[DFT (r2SCAN)] HfCo3B2 (P6/mmm, no. 191): states at Fermi level with spin-orbit coupling = 0.33 per eV per atom, cohesive energy with spin-orbit coupling = 5.87 eV/atom
[DFT (r2SCAN)] Sr2Pt4Zn5 (Fmmm): states at Fermi level with spin-orbit coupling = 0.22 per eV per atom